With DFT-r2SCAN, we obtain for ScTi3N4 (Cmmm) an elastic constant (C11) of 526 GPa, an elastic constant (C12) of 131 GPa, an elastic constant (C13) of 167 GPa, an elastic constant (C22) of 567 GPa, an elastic constant (C23) of 128 GPa and an elastic constant (C33) of 523 GPa.